[HSE06-D3(BJ)//r²SCAN+rVV10] amorphous SiO2 with 4.1 OH per nm², etch step (*O)2SiF2 + Cl2(g) → (*O)SiClF2 + *OCl (Cl2 breaking the Si-O back bond; once the site has reacted with 1 HF), at the Si that starts bonded to F at 1.57, F at 1.58, O at 1.60 and O at 1.61 Å, whose 1.60 Å bond breaks, 1.45 nm² cell (remark: one patch of a glass that a learned potential made; one site of one small amorphous model; the surface is metastable, as it has a lower form): computed band gap of the thin slab before the reaction step, including surface states = 7.42 eV, slab HOMO energy vs. vacuum before the reaction step = -8.96 eV, lowest unoccupied level of the slab relative to the vacuum level before reaction = -1.54 eV, computed electronic band gap of the product-adsorbed thin slab, with surface states included = 5.58 eV
[HSE06-D3(BJ)//r²SCAN+rVV10] amorphous Si3N4 with NH2 and NH surface densities of 4.3 and 4.3 nm⁻², etch step (*N)SiF3 + HF(g) + NH3(g) → *NH + NH3(g) + SiF4(g) (HF breaking the last Si-N back bond, with NH3 as the proton's relay; once the site has reacted with 2 HF), four-coordinate Si site, Si-F = 1.58/1.58/1.58 Å and Si-N = 1.67 Å in the initial state, 1.67 Å bond dissociates, 1.16 nm² periodic cell (remark: one patch of a glass that a learned potential made; one site of one small amorphous model; the surface is metastable, as it has a lower form): computed band gap of the thin slab before the reaction step, including surface states = 4.66 eV, slab HOMO energy vs. vacuum before the reaction step = -5.77 eV, lowest unoccupied level of the slab relative to the vacuum level before reaction = -1.10 eV
[r²SCAN+rVV10] hydrogen-terminated germanium (110) with one Ge-H bond per top-layer atom, etch step (*Ge)(*GeH)2GeH → the surface without it + GeH2(g) (GeH2 leaving, with its neighbour's H), 1.36 nm² surface cell (remark: its k-points omit Γ, so the gap may be too wide): computed band gap of the thin slab before the reaction step, including surface states = 2.13 eV
[r²SCAN+rVV10] Si(100)-(2×1), with one Cl on each dimer atom, etch step (*Si)2(*SiCl)Si• + Cl2(g) → (*Si)2(*SiCl)SiCl + Cl(g) (the dangling bond taking Cl from Cl2), 1.18 nm² cell (remark: its k-points omit Γ, so the gap may be too wide): computed band gap of the thin slab before the reaction step, including surface states = 1.12 eV, computed thin-slab energy gap at the reaction saddle point, taking surface states into account = 0.16 eV, computed Eg (thin slab with surface states, after the step, any gaseous product desorbed) = 1.51 eV